DFT results

pristine W(110), band of the C-H stretch of CH bonded to two C and W (mixed with the C-H stretch of CH bonded to two C and two W; 2 modes per cell) at the reacting site after the step RuCp2 → Ru(C5H5)* + C5H5*, 1.1 nm² cell by DFT-PBEsol (remark: not checked against measurements; the product may have lower forms) => infrared band strength per cell for out-of-plane polarisation 0.7 km/mol
α-cristobalite SiO2(101) with a single-silanol density of 4.9 nm⁻², band of the symmetric Mo-Cl stretch of Cl bonded to Mo (one mode per cell) at the reacting site before the step O-MoCl4* + SiH4 → O-MoHCl3* + SiH3Cl (earlier: MoCl5 binds at O-H and loses Cl as HCl), 1.6 nm² cell by r²SCAN+rVV10 (remark: not checked against measurements) => infrared band strength per cell for out-of-plane polarisation 19 km/mol
clean Si(111)-(2×2) adatom surface, band of the symmetric Si-H stretch of SiH2 bonded to Cl and Si (one mode per cell) at the reacting site after the step SiH2Cl2(g) → SiH2Cl* + Cl* (at an adatom and the nearest rest atom (bare Si and bare Si)), 1.5 nm² cell by r²SCAN+rVV10 (remark: not checked against measurements; the product may have lower forms) => infrared band strength per cell for out-of-plane polarisation 6.5 km/mol
β-Si3N4(0001) with NH2 and NH coverages of 6.0 and 6.0 nm⁻², band of the symmetric Si-C stretch of CH3 bonded to Si (mixed with the symmetric Si-N stretch of NH bonded to two Si; 2 modes per cell) at the reacting site after the step N-H* + SiMe3(NMe2) → N-SiMe2(NMe2)* + CH4, 1.5 nm² cell by DFT-PBEsol (remark: not checked against measurements; the product may have lower forms) => infrared band strength per cell for out-of-plane polarisation 2.6 km/mol
bare Ru(0001), band of the C-C stretch of CH bonded to two C and Ru (mixed with the bend of CH bonded to two C and Ru; the 2nd highest in wavenumber of 5 such; 2 modes per cell) at the reacting site after the step RuCp2 → Ru(C5H5)* + C5H5*, 1.0 nm² cell by DFT-PBEsol (remark: not checked against measurements; the product may have lower forms) => infrared band strength per cell for out-of-plane polarisation 0.0 km/mol
amorphous Al2O3 with a surface OH density of 7.2 nm⁻², band of the bend of OH bonded to two Al (the 4th highest in wavenumber of 4 such; one mode per cell) at the reacting site after the step O-H* + HfCl4 → O-HfCl3* + HCl, 1.1 nm² cell by DFT-PBEsol (remark: not checked against measurements; one small patch, and a learned potential made the glass; other bonds also changed, which the equation doesn't show; the product may have lower forms; rough, from few k-points) => IR band intensity per simulation cell (sum over both field directions parallel to the surface) 120 km/mol